Computed values

K$_{2}$CoF$_{2}$Br$_{2}$ in C2/m ((001) biaxial strain, ε = -1%) was studied in r²SCAN+rVV10, where its net magnetic moment equals 0.43 μB per atom.
stannite copper manganese tin selenide in I-42m ((001) biaxial strain, ε = +1%) was studied in N12, where its net magnetic moment equals 0.58 μB per atom.
Within PBEsol, Ti$_{2}$CoAl in F-43m is found to have a net magnetic moment of 0.50 μB per atom.
Ti$_{2}$NbCo$_{6}$Ga$_{3}$ in Immm was studied in r²SCAN, where its net magnetic moment equals 0.33 μB per atom.
GdY3O4F4 in Cm was studied in PBEsol, where its net magnetic moment equals 0.58 μB per atom.
MnCo$_{5}$P in P4/mmm was studied in r²SCAN, where its net magnetic moment equals 1.37 μB per atom.
Within HSE06, DyMn$_{2}$GeSi in I4mm is found to have a net magnetic moment of 2.59 μB per atom.
Sr2CoCu in R3m was studied in PBEsol, where its net magnetic moment equals 0.06 μB per atom.
Within r²SCAN, Cu2CoSiSe2Te2 in C2 (remark: not the ground state) is found to have a net magnetic moment of 0.37 μB per atom.
AuCrSe$_{2}$ in R3m was studied in HSE12s, where its net magnetic moment equals 0.75 μB per atom.
Within B1WC, NiPtF$_{6}$ in R-3 is found to have a net magnetic moment of 0.25 μB per atom. Experimentally, it has a saturation moment per atom of 0.136 μB (LiSbF6 type, 4.2 K, magnetization vs 1/H).
HfFe$_{5}$ in F-43m (+1.2% uniaxial strain parallel to [110]) was studied in OFR2, where its net magnetic moment equals 1.85 μB per atom.